[HSE12s] YPdZnGe₂ (space group No. 119), Si on the Ge site, 1 out of 10: density of states within about 0.4 eV of the Fermi level = 0.180 states/eV per atom